DFT results

At the PBEsol (partly with r2SCAN force constants) + T-matrix and Boltzmann transport level, Ti on Zn's site in ZnInGaO4 in R3m (ordered model, charge +2, no free-carrier scattering, 1e20 defects/cm³, averaged over directions) (remark: the same calculation in r2SCAN missed its lab check on dopants that give free carriers; the defect's scattering is probably a little low; the real, disordered material conducts heat much less well) shows a lattice thermal conductivity at room temperature with defect scattering from force-constant changes only of 20.4 W/m·K.